Calculated properties

## TiN (Fm-3m), ordered alloy with Ta on 1 of 8 Ti sites, neutral Ti7TaN8 cell of symmetry Fm-3m, in tension along [100], other stresses relaxed
r2SCAN results
interatomic distance of the most elongated Ti-N neighbor pair at 0% strain in tension: 2.112 Å
interatomic distance of the most elongated Ti-N neighbor pair at 1% strain in tension: 2.138 Å
interatomic distance of the most elongated Ti-N neighbor pair at 2.5% strain in tension: 2.177 Å
interatomic distance of the most elongated Ti-N neighbor pair at 5% strain in tension: 2.243 Å
interatomic distance of the most elongated Ti-N neighbor pair at 7.5% strain in tension: 2.310 Å
interatomic distance of the most elongated Ti-N neighbor pair at 10% strain in tension: 2.381 Å